Computed values

In3Ga2As3Sb2(010) surface [Imm2], 4.3 Å thick film | HSE | electron affinity 3.85 eV
In3GaSe3S, point defect Zn(Ga) (next to 1 In, 1 S and 2 Se) in a sheet, site fraction 1/4 | HISS | electron affinity 5.45 eV
HfPtS3Se, point defect P(Se) in a sheet, doped with 25% phosphorus | GGA-PBEsol (remark: doubtful) | electron affinity 5.54 eV
RbBi2Br7(010) surface [P-1], 9.1 Å thick film | DFT-LDA | electron affinity 4.10 eV
ordered CsCl0.75Br0.25(100) surface [I4/mmm], 7.0 Å thick film | HLE17 | electron affinity 1.22 eV
FrYO2(11-20) surface [P6_3/mmc], 7.1 Å thick film | GGA-PBEsol | electron affinity 1.17 eV
ordered MgSe0.5Te0.5(110) surface [I-42d], 4.4 Å thick film | MS-B86bl | electron affinity 2.63 eV
NdZnAsO(101) surface [P4/nmm], 3.6 Å thick film | HISS (remark: doubtful: this k-mesh is coarse for a metal) | electron affinity 1.86 eV
Sr2RuH6(110) surface [Fm-3m], 10.6 Å thick film | DFT-LDA | electron affinity 2.34 eV
Fe2P2O7 [C2/m], (010) surface, 4.0 Å film | GGA-PBEsol | electron affinity 4.19 eV
Mg2AgAlS4(100) surface [I-42m], 14.2 Å thick film | HSE12s | electron affinity 4.47 eV
CsTiSeS2(100) surface [P-1], 16.1 Å thick film | GGA-PBEsol | electron affinity 4.19 eV
Ca2NF(001) surface [Fd-3m], 7.4 Å thick film | r²SCAN | electron affinity 1.40 eV
Ba2Ca2SbBiS(100) surface [I4mm], 5.2 Å thick film | r²SCAN | electron affinity 1.63 eV
CsAuF6(11-20) surface [R-3], 4.0 Å thick film | GGA-PBEsol | electron affinity 6.14 eV
BiSbSe3 [Pmn21], sheet, 3 layers | r2SCAN+D3(BJ) (remark: doubtful) | electron affinity 4.07 eV
LaAgOSe(100) surface [P4/nmm], 4.1 Å thick film | HISS | electron affinity 2.91 eV
Pb3Sn2SSe4(100) surface [I4/mmm], 4.2 Å thick film | optPBE-vdW | electron affinity 3.60 eV
YAgS2(100) surface [C2], 10.0 Å thick film | HISS | electron affinity 3.82 eV
KO(110) surface [Cmce], 7.2 Å thick film | r²SCAN | electron affinity 0.59 eV
CdSnSCl2 [Cmcm], sheet, 2 ML | r²SCAN | electron affinity 3.01 eV
GeBi2S4 [R-3m], sheet, 2 layers | HSE | electron affinity 5.09 eV
CuAsO2, sheet | GGA-PBEsol | electron affinity 2.54 eV
Bi2Se2Te, point defect S(Se) (3-fold site) in a sheet, doped with 7.14% sulfur | r2SCAN+D4 (remark: doubtful) | electron affinity 4.42 eV